First-principles data

r2SCAN+rVV10 predicts that amorphous Sn0.52In0.38Si0.1O1.81 (remark: a learned potential made the glass; this method failed its lab check; its conductivities tend to be low) has a κAF at room temperature of 0.735 W/m-K and a thermal diffusivity a (T = 300 K) of 0.305 mm²/s.